Simulation summary

crystal & space group & system & method & result \\
\hline
As1 Mo1 & P6_3/mmc & - & r2SCAN+rVV10 & average DOS within approximately ±0.2 eV of the Fermi level 0.458 states/eV per atom; average Fermi velocity 5.693 10⁵ m/s \\
As1 Nb6 Si1 & Pm-3 & fixed V6SiAs cell & r2SCAN & average DOS within approximately ±0.2 eV of the Fermi level 0.772 states/eV per atom \\